[r²SCAN] AgCuGa2O4(20-21) surface in P-6m2, No. 187 (remark: may be polar): surface energy σ = 1.07 J/m2
[r²SCAN] Hf3Al4C6 in R-3m, (0001) surface: surface energy σ = 1.17 J/m2
[GGA-PBEsol] Hf2Ge(321) surface in I4/mcm, No. 140: surface energy σ = 2.34 J/m2
[r2SCAN+rVV10] In5SnSb3Te(051) surface in C222_1, No. 20: surface energy σ = 0.57 J/m2
[r²SCAN] SrNi2Ge in P63/mmc, (11-24) surface, no spin: surface energy σ = 1.17 J/m2
[r2SCAN+rVV10] CsSCN(011) surface in Pnma, No. 62: surface energy σ = 0.24 J/m2
[r²SCAN] Sc12MgCo5 in Immm, (010) surface: surface energy σ = 1.25 J/m2
[r²SCAN] Zr2Ta3Si4(102) surface in P2_1/c, No. 14: surface energy σ = 2.35 J/m2
[r²SCAN] Y2Ir2Ge(101) surface in C2/c, No. 15: surface energy σ = 1.33 J/m2
[r2SCAN+rVV10] CaCd2Te3(101) surface in Cc, No. 9: surface energy σ = 0.38 J/m2
[r2SCAN+rVV10] LaScCu4 in P6/mmm, (10-12) surface: surface energy σ = 1.39 J/m2
[r²SCAN] Co5Al4Si(001) surface in P4/mmm, No. 123: surface energy σ = 2.56 J/m2
[r²SCAN] LiAg3Au3(21-30) surface in P6_3/m, No. 176: surface energy σ = 0.88 J/m2
[r²SCAN] CaGeO3(132) surface in Cmcm, No. 63: surface energy σ = 0.92 J/m2
[r²SCAN] PtGe2(111) surface in Fm-3m, No. 225: surface energy σ = 0.66 J/m2
[r²SCAN] CaBe2Ge2-type LaNi2As2(111) surface, without spin polarization: surface energy σ = 1.06 J/m2